Computed values

Within r2SCAN+D3(BJ), the HfS(110) surface (space group I41md) (3.6 Å film) is found to have a γ_surf of 1.94 J/m^2.

Within DFT-r2SCAN, CuRuCa2O6 (space group R3) (remark: doubtful) is found to have a magnetic moment per atom of 0.10 μB/atom.

A C substitutional on O (4-fold site) in Nb4BaO6 (space group Cmmm) (1 in 18) was studied in r2SCAN+D3(BJ), where its N(E) within ~0.4 eV of EF equals 0.282 states/eV per atom.

Within OFR2, a neutral Cu vacancy (next to 8 Al and 3 Cu) in Ni2Cu4Al9 (space group P-3m1) (45-atom cell) is found to have a N(E) within ~0.4 eV of EF of 0.226 states/eV per atom.